First-principles data

When SiH4 adsorbed on Mo(110) precovered with 2.3 (Cp) per nm² (1.75 nm² cell) is calculated with RPBE//rev-vdW-DF2 (remark: the same calculation in rev-vdW-DF2 missed its lab check on clean surfaces; an adsorbed state may be short-lived; it may split as it lands), the adsorption energy E_ads (negative = bound) is -1.52 eV.
When a zirconium–oxygen divacancy in ordered Hf₀.₅Zr₀.₅O₂ in Pc (O site, 1 Hf + 2 Zr neighbours at a mean 2.11 Å, net moment 1 μB at charge -1 and 0 μB at charge -2) is calculated with HSE06 hybrid DFT (remark: one charge is never the lowest (negative U); the carrier changes its orbital on the way; from an extrapolated curve; such barriers missed their lab check, and real ones can be far lower), the classical electron capture barrier at charge -1 from the configuration coordinate diagram is 1.13 eV.
When O/TaC(100) (single adatom, bare surface) is calculated with r²SCAN+rVV10, the shortest interatomic distance to Ta at the equilibrium adsorption site (lowest in energy) is 1.73 Å, the height h at the preferred adsorption site, above the top atom of the clean surface is 2.17 Å, the Bader charge at the lowest-energy site is -0.98 e and the abs(ms) of the adatom from Hirshfeld partitioning, lowest-energy adsorption site is 0.00 μB.
We ran HSE06 hybrid DFT on P on Si's site next to Ti on Si's site in β-Si3N4 in P63/m (charge -2, spin 1/2, about C1 symmetry, nucleus: Si with 4 N at 1.67 to 1.75 Å, 3.1 Å from the atom with the most spin) and found that its Voronoi spin population of the atom is 0.004 electrons, its PAW-sphere s spin population of the atom is 0.002 electrons and its p-projected spin magnetization within the atom's PAW sphere is 0.002 electrons.
We ran LC-ωPBE-D3(BJ)/SMD//B3LYP-D4 on the formation of Si(ONH₂)(SiH₃)(OSiH₃)₂ and H₂ from NH₂OH and SiH(SiH₃)(OSiH₃)₂ in aqueous solution (undissociated species, c = 1 mol/L, pure H2O as implicit solvent only) (remark: checked against only a few measurements) and found that its ΔG_rxn at 25 °C is -75.9 kJ mol⁻¹.
We ran ωB97M-V without VV10//ωB97X-D3(BJ) on gaseous B(NH2)(NHtBu)2 (name: aminobis(tert-butylamino)borane) and found that its μ is 0.20 D.
When a Ga dangling bond with three N back-bonds and added NH₂ near the Si₃N₄ interface on the polar faces of Al₀.₂₅Ga₀.₇₅N (within Al₀.₂₅Ga₀.₇₅N at 0.6 Å from interface 1, formed by Si₃N₄ and the metal-polar (0001) surface of Al₀.₂₅Ga₀.₇₅N) is calculated with r2SCAN meta-GGA (remark: one site in one model; the site was built around H, so may be tight; a lower structure may be missing; the passivant also bonds to other atoms; its depth differs with its charge; not checked against measurements), the passivation reaction energy (negative = exothermic) with N₂ and H₂ molecules as reservoirs, EF at mid-gap of Al₀.₂₅Ga₀.₇₅N is -2.40 eV and the ΔE_pass for NH₃ → 1/2 H₂ passivation (exothermic < 0), EF at midgap of Al₀.₂₅Ga₀.₇₅N is -1.41 eV.
When a Ga dangling bond (backed by three As) near the interface of HfO2 on GaAs(110) (1.0 Å into the GaAs from interface 2, the lower (110) face of GaAs against HfO2, total charge 0, reaction: Ga• + HF → Ga-F + H) is calculated with r²SCAN+rVV10 (remark: one path at one site in one model; not checked against measurements), the reaction energy from isolated reactants to isolated products is 0.34 eV.
We ran LAK on r²SCAN geometries on an O atom (bonded to 2 In and 1 Ga; 3.15 Å from the defect) at an O vacancy (charge 0; the missing O was bonded to 3 In and 1 Ga; nearest metals In at 1.9 Å, In at 2.1 Å, In at 2.4 Å, Ga at 2.4 Å and Ga at 3.7 Å) in non-crystalline In–Ga–Zn oxide with [In]:[Ga]:[Zn] = 3:2:1 (remark: such values missed their lab check; a learned potential made the glass; it may ionize in a larger cell) and found that its C_Q(¹⁷O) is 4.57 MHz.
When gaseous MoO2Cl2(SMe2) (name: dichloro(dimethyl sulfide)dioxomolybdenum) is calculated with binary-encounter-Bethe (BEB) theory on G0W0 levels//ωB97X-D3(BJ) (remark: not checked against measurements), the electron-impact ionisation rate coefficient for Maxwellian electrons at kT = 2 eV is 4.4e-16 m³/s, the electron-impact ionisation rate coefficient for Maxwellian electrons at kT = 3 eV is 4.2e-15 m³/s, the electron-impact ionisation rate coefficient for Maxwellian electrons at kT = 5 eV is 3e-14 m³/s and the electron-impact ionisation rate coefficient for Maxwellian electrons at kT = 10 eV is 1.6e-13 m³/s.
When an O vacancy near the interface of HfSiO4 on Si(001) (2.7 Å into the amorphous HfSiO4 from interface 1, the upper (001) face of Si against HfSiO4, total charge 0, reaction: the O vacancy + H2 → 2 H on its cations) is calculated with HSE06 hybrid DFT (remark: one path at one site in one model; an end point may not be fully relaxed; not checked against measurements), the EIS − E(site⁰) − E(H₂, gas) is 0.20 eV.
When a Ga atom (bonded to 3 N at 1.95 to 2.00 Å; 1.9 Å from the defect's centre; 3.5 Å into the GaN from the interface at the Ga face (0001) of GaN) at an N vacancy (charge 0; spin moment 1 μB; 4.2 Å into the GaN from the interface at the Ga face (0001) of GaN) in a stack of pseudomorphic Al₀.₂₅Ga₀.₇₅N/GaN(0001) is calculated with PBEsol ΔSCF on HSE06 geometries (remark: atoms' shifts narrowly missed their lab check; one small model of the interface; the alloy is an ordered stand-in), the initial-state contribution to the Ga 2p core-level shift relative to the mean line position inside defect-free GaN is 0.36 eV and the screening contribution to the Ga 2p core-level shift, referenced to the average inside the GaN without the defect is -0.56 eV.
We ran rev-vdW-DF2//r²SCAN+rVV10 on the ligand transfer F* + AlCl(CH3)2 → Cl* + AlF(CH3)2, which hands Cl to a top La atom (originally bonded to 9 F; already with 2 Cl in place of as many F) on (0001)-oriented LaF₃ surface (lateral cell area of 1.33 nm²) (remark: r2SCAN+rVV10 missed its lab check on barriers; a higher saddle may lie on the way; a lower path may exist; the saddle may be that of another motion) and found that its activation barrier relative to the adsorbed state is 0.54 eV, its apparent activation barrier relative to the separated reactants is -1.05 eV and its reverse activation energy from the adsorbed products is 0.93 eV.
We ran r²SCAN-D4/SMD//B3LYP-D4 on the aqueous cleavage of the Si-N bond of SiCl(OH)2-NHSiH3 (a cluster model of nitride with leftover Cl) by HF2⁻ with NH4⁺ (3 further explicit waters, etchant at 1 mol/L, its parts already together, associative path) (remark: this method missed its lab check; the change with temperature is unreliable; ωB97M-V's Si-N barriers are far below those from measured etch rates) and found that its lg(k/s⁻¹) per bond from Eyring theory at 80 °C and c(preassociated etchant) = 1 mol/L is 5.9.
When an O atom (bonded to 1 In and 3 Zn; 3.37 Å from the defect) at interstitial H (charge -1; as a hydroxyl; nearest metals Zn at 2.4 Å, Zn at 2.4 Å, Zn at 2.7 Å, Zn at 2.8 Å and Zn at 2.9 Å) in In-Zn-O in the amorphous phase (In:Zn at. ratio 1:3) is calculated with r2SCAN meta-GGA (remark: not checked against measurements; a learned potential made the glass; it may ionize in a larger cell; metals trap two of the electrons, and in HSE06 such forms are almost never as stable as charge +1; includes a lasting rearrangement of the glass; without the cell's charged background, about 0.2 eV higher per unit of positive charge; with the core hole its sign may differ), the ΔEB(O 1s, initial state) with respect to the pristine-film O average is 0.16 eV and the O 1s binding energy shift in the initial-state approximation, relative to the same atom without the defect is -0.05 eV.
We ran DD-r²SCAN on a substitutional zirconium impurity at the aluminum site neighboring a substitutional boron impurity at the aluminum site in aluminum nitride (ground-state configuration in each charge state) (remark: not checked against measurements) and found that its minimum principal component of the elastic dipole tensor for q = 0 (positive = expansive) is -6.4 eV, its middle principal value of the elastic dipole tensor Pij at q = 0 (positive = expands the crystal) is -0.1 eV and its P1 in the 0 charge state (elastic dipole principal values ordered P1 ≥ P2 ≥ P3, positive for dilatation of the crystal) is 4.8 eV.
When an ordered monolayer of the amine C8H19N (R-NH2 → RNH2*, R = octyl) on clean rutile GeO₂ (110) surface (3-molecule cell, 4.2 molecules/nm²) is calculated with optB88-vdW on rev-vdW-DF2 geometries (remark: not checked against measurements; sensitive to the slab's thickness; not every molecule is bonded to the surface), the per-molecule reaction energy ΔEr (from the uncoated surface and gaseous reactant, ΔEr < 0 favorable) is -2.27 eV.
We ran r²SCAN+rVV10 on rescaled r²SCAN geometries on interstitial phosphorus in nickel monosilicide in Pnma (P kicks out one Si and occupies its site, P2 partial pressure of 1 bar, neglecting compound formation) (remark: not checked against measurements; the lowest interstitial has a host atom off its site, which may take a high barrier to reach; in the undisturbed crystal it would dissolve less, bind to vacancies much more strongly and perhaps move faster) and found that its log₁₀ ceq (dissolved P atoms per host atom, T = 100 °C) is -27.3, its log₁₀ ceq (dissolved P atoms per host atom, T = 400 °C) is -17.1 and its log₁₀ ceq (dissolved P atoms per host atom, T = 800 °C) is -12.4.
When the etch step CH2F2(g) → CH2F (on 1 Ni and 1 O) + F (on 1 Ni) (CH2F2 breaking its C-F bond) on (100)-oriented NiO with a clean surface (lateral cell area of 1.38 nm²) is calculated with r²SCAN+rVV10 (remark: no Hubbard U), the zero-point energy correction to the activation barrier, relative to the adsorbed state is -0.09 eV, the ZPE correction to the transition-state energy (vs. separated reactants) is -0.04 eV, the change in zero-point energy on adsorption, before reaction is 0.04 eV and the zero-point vibrational energy correction to the reaction energy, separated reactants to product is 0.03 eV.
We ran r²SCAN+rVV10 on a loss peak (mostly the O-H stretch of weakly hydrogen-bonded OH bonded to Si) in the infrared difference spectrum (after less before, reacting groups only, field normal to the surface, 20 cm-1 line width) of the step O-HfCl3* + tBuOH → O-HfCl2(OtBu)* + HCl (earlier: HfCl4 binds at O-H and loses Cl as HCl) on α-cristobalite SiO2(101) with 4.9 single silanols per nm² (1.6 nm² cell) (remark: such values missed their lab check in r2SCAN+rVV10; the product may have lower forms) and found that its harmonic wavenumber is 3783 cm⁻¹.
When a substitutional chlorine impurity at the oxygen site neighboring a substitutional calcium impurity at the zirconium site in monoclinic zirconium dioxide (charge 0, spin 1/2, on the O site with 3 Zr at a mean 2.09 Å, about C1 symmetry, nucleus: Zr with 7 O at 2.06 to 2.24 Å, 2.22 Å from the atom with the most spin) is calculated with DD-PBE0 on HSE06 geometries (remark: this charge is never the stable one; the isotropic part is numerically unsure by about 3 MHz; the isotropic part lacks core polarization), the isotropic hyperfine parameter a for zirconium-91 is 7.97 MHz.
When a Si atom (bonded to 2 Si at 2.41 to 2.47 Å and 1 Ge at 2.58 Å; 1.7 Å from the defect's centre; 0.5 Å into the Si from the interface) at a Si vacancy (charge -2; 0.7 Å into the Si0.5Ge0.5 from the interface) in a stack of coherently strained Si₀.₅Ge₀.₅ on (001) silicon is calculated with HSE06 ΔSCF (remark: atoms' shifts narrowly missed their lab check; one small model of the interface; the frozen core made Si's shifts 12% too large in test molecules), the change in the same atom's Si 2p binding energy on introducing the defect is -0.08 eV.
When adsorbed RhCl₂ on RhAl(110) (mixed Al/Rh termination, AlCl precoverage 5.9 nm⁻²) (simulation cell of 1.01 nm² in the surface plane) is calculated with RPBE//rev-vdW-DF2 (remark: the same calculation in rev-vdW-DF2 missed its lab check on clean surfaces; the layer rearranges into a higher form than its reference, and a lower one may exist; an adsorbed state may be short-lived), the energy of formation from Rh(s), HCl(g) and H₂(g) is 1.33 eV and the coverage-induced change in adsorption energy from the clean surface (positive if weaker) is 2.29 eV.
We ran CCSD(T)//ωB97X-D3(BJ) on the gas-phase dissociative ionization AlCl₃(py) + e⁻ → [AlCl₂(py)]⁺ + Cl + 2 e⁻ (py: pyridine) (remark: not checked against measurements) and found that its thermodynamic energy threshold E_thr at 0 K is 10.85 eV.
When a substitutional cerium impurity at the gallium site in indium gallium zinc oxide in R3m (ordered structure, charge state +1, phonon-carrier scattering neglected, defect concentration 1×10²⁰ cm⁻³, directionally averaged) is calculated with r²SCAN + T-matrix and Boltzmann transport (remark: this method missed its lab check on dopants that give free carriers; the defect's scattering is probably a little low; the real, disordered material conducts heat much less well), the κL (300 K, defect IFC perturbation only) is 20.6 W/(m·K).
When interstitial B in MoN in Pnma (most stable site, B taken from α-rhombohedral B) is calculated with r²SCAN+rVV10 on rescaled r²SCAN geometries (remark: not checked against measurements; the defect's cell may have distorted, which slightly raises its energy), the solution energy without ZPE correction is 3.49 eV.
When one H2 molecule in CaMgSi₂O₆ (amorphous) (at one cell's bottleneck, in a ring of 4 Ca, 1 Mg, 1 Si and 6 O atoms, centred 1.93 Å from the nearest atom of the undisturbed glass, closest contact H to O 2.01 Å) is calculated with r²SCAN+rVV10 (remark: not checked against measurements; a learned potential made the glass), the permeation activation energy EP (maximum along the most favorable pathway through the glass, measured from the free gas) is 0.79 eV, the Ea for diffusion (highest transition state on the easiest route through the glass vs. the most stable site) is 0.84 eV and the ΔE_ZPE for the barrier to permeation is 0.19 eV.
We ran harmonic transition-state theory on optB88-vdW//rev-vdW-DF2 on the reaction SiH2I2* → SiHI2* + H* on Ni-terminated δ-Ni2Si(100) (axes b < a < c) precovered with 5.7 Cl per nm² (1.05 nm² cell) (remark: the same calculation in rev-vdW-DF2 missed its lab check on clean surfaces' barriers; an adsorbed state may be short-lived; it may split as it lands) and found that its log10(kf/s⁻¹) at 200 °C is 9.8, its log10(kf/s⁻¹) at 300 °C is 10.3 and its log10(kf/s⁻¹) at 400 °C is 10.6.
We ran HSE06 hybrid DFT on a tungsten vacancy neighboring a substitutional phosphorus impurity at the selenium site in 2H-tungsten diselenide (2H polytype, at the measured lattice, charge -1, Cs symmetry, local vibrational mode: the highest of 2) (remark: the ground state's spin is unsure) and found that its harmonic wavenumber is 419 cm⁻¹.
We ran r²SCAN on r²SCAN+rVV10 geometries on a C atom (bonded to H and 2 C; one of 4 alike) of intact adsorbed benzotriazole on fluorinated monoclinic HfO2(-111), with 18.3 F per nm² (coverage 0.76 per nm²) (remark: the surface is metastable, as it has a lower form; a bond of the surface opens) and found that its Bader effective charge of carbon in the ground state is 0.05 e, its Bader charge on core-ionised C, counting the hole's positive charge is -1.21 e, its extra electrons in the adsorbate's Bader volumes with the core hole relative to the ground state (overestimate of charge transfer) is 0.10 and its spread of the C 1s initial-state shifts across like atoms (highest minus lowest) is 0.26 eV.
When the reaction Si-H* + Co(iPr-amd)2 → Si-Co(iPr-amd)* + HiPr-amd (ligand exchange on a hydrogen-ended surface; iPr-amd = N,N'-diisopropylacetamidinato) on Si(100)-2×1 with both atoms of every dimer capped by a single H (1.18 nm² slab cell) is calculated with RPBE//r²SCAN+rVV10 (remark: not checked against measurements; a structure isn't fully relaxed), the adsorption energy before reaction (negative if bound) is 0.67 eV, the overall reaction energy, from separated reactants to separated products is 1.01 eV, the E_rxn at the most stable site found (separated products vs. separated reactants) is 0.18 eV and the reaction energy from separated reactants to adsorbed products, before desorption is 1.91 eV.
When SiI₃CH₃* → CH₃* + SiI₃* on the Si-terminated (101̄1) surface of hexagonal MoSi₂ is calculated with harmonic transition-state theory on r²SCAN+rVV10//rev-vdW-DF2 (remark: the same calculation in rev-vdW-DF2 missed its lab check on barriers), the log10(kf/s⁻¹) at 200 °C is -5.7, the log10(kf/s⁻¹) at 300 °C is -2.4, the log10(kf/s⁻¹) at 400 °C is -0.2 and the log₁₀ of the surface reaction probability per collision from the gas phase at 300 °C is -14.0.